Within HISS, the (010) facet of Ba2 Bi2 In2 P1 (C2/m) (10.8 Å thick film) is found to have a work function Φ of 3.56 eV.

The (100) facet of Al5 Ca1 Ni1 Pd1 (Imm2) (9.8 Å thick film) was studied in HSE06, where its work function Φ equals 4.06 eV.

Within PBEsol, a slab model of the (11-20) surface of C2 Ta2 V1 (thickness ≈ 9 Å, indices referred to the ordered cell) is found to have a work function Φ of 3.72 eV.

Within HSE06, the (100) facet of Au2 Pd5 V1 (I4/mmm) (7.9 Å thick film) (remark: doubtful) is found to have a work function Φ of 4.99 eV.

Within PBEsol, a slab model of the (001) surface of Pt4 Ti1 (thickness: approx. 14 Å, indexing: ordered cell, substitution: Au for outermost Pt) is found to have a work function Φ of 5.34 eV.

The (100) facet of Ge1 Ni5 (C2/m) (14.7 Å thick film) was studied in r²SCAN+rVV10, where its work function Φ equals 4.46 eV.

Within HSEsol, a 2D slab of Ge1 Sc1 Se3 (Cmc21) (number of layers: 2) is found to have a work function Φ of 5.69 eV.

The (100) facet of Ag3 La4 Sn1 (I4/mmm) (10.8 Å thick film) was studied in r2SCAN, where its work function Φ equals 2.96 eV.

The (11-20) facet of Be6 Ni1 Zn1 (R-3m) (9.2 Å thick film) was studied in SG4, where its work function Φ equals 4.99 eV.

Within r2SCAN, the (100) facet of Ga1 Rh1 V2 (I4/mmm) (4.1 Å thick film) is found to have a work function Φ of 4.55 eV.

The (11-20) facet of Mo4 Nb2 W3 (P-3m1) (4.5 Å thick film) was studied in PBEsol, where its work function Φ equals 4.45 eV.

Within BEEF-vdW, the (001) facet of Fe3 Pt4 Ti2 (C2/m) (7.7 Å thick film) is found to have a work function Φ of 4.53 eV.

Within r2SCAN, the (001) facet of Bi1 Ni1 Se1 (P213) (9.2 Å thick film) is found to have a work function Φ of 4.35 eV.

Within HISS, the (110) surface of MgW4Ir5 (P4/mmm) (5.9 Å film) is found to have a work function Φ of 4.85 eV.

The (10-10) facet of In1 La3 Ru1 (P63/mmc) (6.5 Å thick film) was studied in r2SCAN, where its work function Φ equals 3.06 eV.

Within PBEsol, the (100) facet of Co1 Si1 Sr1 (P4/nmm) (9.7 Å thick film) is found to have a work function Φ of 3.12 eV.

The (10-10) facet of Ga1 Pd1 Sc1 (P-62m) (12.6 Å thick film) was studied in PBEsol, where its work function Φ equals 3.85 eV.

A (001) film of Sc5Bi4Se (about 15 Å thick (on the ordered crystal's own axes)) was studied in optPBE-vdW, where its work function Φ equals 4.12 eV.

Within rMS-RPBEl, the (001) surface of Ni4Au2Si7 (C2/m) (22.4 Å film) is found to have a work function Φ of 4.75 eV.

Within r²SCAN+D3(BJ)-ATM, the (100) surface of Ba2Pt2In (C2/c) (10.1 Å film) is found to have a work function Φ of 2.26 eV.

The (001) facet of In1 Pt1 Sr1 (P213) (10.5 Å thick film) was studied in vdW-DF3-opt1, where its work function Φ equals 3.76 eV.

Within r2SCAN, a slab model of the (100) surface of Co2 Mo1 Pt1 (around 7 Å in thickness) (remark: doubtful) is found to have a work function Φ of 4.83 eV.

Within LDA, a (001) film of WCr2 (about 13 Å thick, with Mo for the outermost Cr) is found to have a work function Φ of 4.40 eV.

The (101) facet of In4 Pd1 Zn1 (P4/mmm) (11.1 Å thick film) was studied in PBEsol, where its work function Φ equals 4.12 eV.

The (100) facet of C2 Ta1 Zr1 (P4/nmm) (9.6 Å thick film) was studied in MS1, where its work function Φ equals 3.36 eV.

Within rev-vdW-DF2, the (100) facet of Al2 Ba1 Sn2 (P4/nmm) (5.1 Å thick film) is found to have a work function Φ of 3.89 eV.

Within r2SCAN, a (100) film of Mn2ZrGe2 (about 8 Å thick (on the ordered crystal's own axes), with Ni for the outermost Mn) (remark: doubtful) is found to have a work function Φ of 4.40 eV.

The (10-11) facet of Cu2 Mg4 Y1 (R-3m) (12.2 Å thick film) was studied in r2SCAN, where its work function Φ equals 3.70 eV.

A slab model of the (110) surface of In1 Mg1 Pt1 (around 11 angstroms thick, outermost indium swapped out for gallium) was studied in HISS+SOC, where its work function Φ equals 3.86 eV.

The (010) facet of Al1 Au1 (Pnma) (3.5 Å thick film) was studied in HSE06, where its work function Φ equals 4.38 eV.

The (10-11) facet of AlB2-type TaB2 (P6/mmm) (8.3 Å thick film) was studied in r²SCAN+SOC, where its work function Φ equals 4.34 eV. In the lab, TaB2 (P6/mmm) shows a work function of 4.09 eV (298 K).

The (10-10) surface of CoIn6Bi2 (P-62m) (6.9 Å film) was studied in HSE06, where its work function Φ equals 4.26 eV.